MS0 gives Sc2HfIn (space group P4/mmm, #123) a mean atomic volume of 23 A^3/atom.
rev-vdW-DF2 predicts that PdAu2F5 (space group C2/m, #12) (+2% strain along the [100] axis, no transverse cell relaxation) has a theoretical band gap of 0.0 eV.
r2SCAN gives IrNi11 (space group P-62m, #189) a density ρ of 10.60 g/cm³, an average nearest-neighbor distance of 2.475 angstrom, a cell length a of 4.307 angstrom, a c-axis lattice parameter of 8.173 angstrom and an avg. NN distance at the Ni site (12 neighbors) of 2.491 angstrom.
PET-OMat-S (machine-learned potential) predicts that CrAu5 (space group Cmmm, #65) (uniaxially strained by -1.2% along [010]) has a strain-induced change in total energy of 0.356 meV atom⁻¹ and a uniaxial stress (+ tensile, − compressive) of -0.541 GPa.
PET-OMat-S (machine-learned potential) predicts that K2PbHfSe4 (space group P2/m, #10) has a mean atomic volume of 30 A^3/atom.
rev-vdW-DF2 predicts that VSn2PtS8 (space group P2/m) has a net spin moment of 0.1 μB/atom.
r2SCAN gives Cu4Se (space group P-421c, #114) an electronic density of states near the Fermi level (within about 0.4 eV) of 0.215 states/eV per atom.
PBEsol+DMFT gives ScHf2Fe9 (space group R-3m, #166) ((0001) in-plane biaxial strain of +4.5%) a maximum long-time d-shell magnetic moment in the paramagnetic phase of 1.402 μ_B, a max. d-shell μ_inst of 2.179 μ_B and a quasiparticle mass renormalisation of 2.640.
PBEsol+DMFT predicts that Fe8Co4PbGe3 (space group P-43m, #215) has a theoretical band gap of 0.0 eV.
PBEsol gives ordered NaSi0.75Ge0.25 (space group Pmm2, #25) ((010) in-plane biaxial strain of -0.5%) an electronic density of states near the Fermi level (within about 0.2 eV) of 0.262 states/eV per atom, a strain-induced change in total energy of 0.289 meV atom⁻¹ and a half-trace of the in-plane stress tensor (compression negative) of -0.426 GPa.
rVV10 gives CoC4N2H4F2 (space group Cmmm, #65) (remark: not the ground state) an enthalpy of formation of -0.5 eV atom⁻¹.
MACE-MPA-0 (machine-learned potential) predicts that Pb4Zr3O10 (space group I4/mmm, #139) has a lowest q = 0 optical phonon frequency ν_opt (minus sign if imaginary) of -116.7 cm-1.
PET-OMat-S (machine-learned potential) gives V2CrRh5 (space group Imm2, #44) a G_VRH of 100.3 GPa, a Young's modulus E in the Hill approximation of 259.4 GPa, a highest Gamma-point phonon wavenumber of the calculated cell of 268.7 cm-1, an energy difference ΔE with respect to the Amm2 arrangement having 100% dissimilar-atom pairs of 16.85 meV atom⁻¹, a Poisson's ratio (Hill) of 0.293 and a polycrystalline P-wave velocity of 5.791 km/s.
HSE06 gives Na2AuGaF6 (space group C2/m, #12) ((100) in-plane biaxial strain of +0.5%) a theoretical minimum direct band gap of 4.728 eV, a strain-induced change in total energy of -0.033 meV atom⁻¹ and a half-trace of the in-plane stress tensor (compression negative) of 0.242 GPa.
r2SCAN gives NiRu3Co2 (space group Amm2, #38) ((100) in-plane biaxial strain of +4.5%) an electronic density of states near the Fermi level (within about 0.2 eV) of 1.081 states/eV per atom, a spin polarisation of the electronic states near the Fermi level of -7.75 %, a maximum site-projected spin moment of 1.920 μ_B, a strain-induced change in total energy of 60.77 meV atom⁻¹ and a half-trace of the in-plane stress tensor (compression negative) of 15.79 GPa.
PBEsol gives Ti3Pd2PtIn3 (space group P-62m) (+2.4% uniaxial strain along [0001]) (remark: doubtful) a spin polarisation of the electronic states near the Fermi level of 2.02 % and a strain-induced change in total energy of 0.812 meV atom⁻¹.